| compound | case | functional | remark | result |
|---|---|---|---|---|
| interstitial chlorine in amorphous indium gallium zinc oxide (In:Ga:Zn = 1:1:4) | for EF at the CB minimum and ½Cl2 as the reservoir, at the position where Cl settles at charge -1 as chloride, with bond distances to Zn of 2.39, 2.46 and 2.66 Å | HSE06 (relaxed in HSE06) | a learned potential made the glass; not checked against measurements; one site in one model | defect formation energy E^f[X^q] for q = -1 -0.83 eV |
| MoCl5 adsorbed on the Mo(321) surface precovered with 10.8 × 10^14 H atoms/cm² | in-plane cell area 1.11 nm² | rev-vdW-DF2 | this method missed its lab check on clean surfaces; the layer rearranges into a higher form than its reference, and a lower one may exist; it may split as it lands | E_ads (negative if bound) -4.94 eV |
| an isolated pair of neutral V and La atoms | lowest electronic state found, relative to the separate atoms | scalar-relativistic PBE0 | not checked against measurements | potential energy of interaction with the atoms 1.3 Å apart 38.35 eV; potential energy of interaction with the atoms 1.4 Å apart 23.44 eV; potential energy of interaction with the atoms 1.5 Å apart 13.75 eV; potential energy of interaction with the atoms 1.6 Å apart 7.478 eV; potential energy of interaction with the atoms 1.8 Å apart 1.194 eV; potential energy of interaction with the atoms 2 Å apart -1.039 eV |
| amorphous In-Zn oxide (In:Zn = 1:3) | Zn atom (bonded to 4 O; 2.87 Å from the defect) at interstitial H (charge -1; as H on metal; nearest metals Zn at 1.6 Å, Zn at 1.9 Å, In at 2.7 Å, Zn at 2.9 Å and Zn at 2.9 Å) | LAK on r2SCAN geometries | such values missed their lab check; a learned potential made the glass; usually not the lowest form at this charge; includes a lasting rearrangement of the glass | ⁶⁷Zn quadrupole coupling C_Q (eQV_zz/h) 19.2 MHz |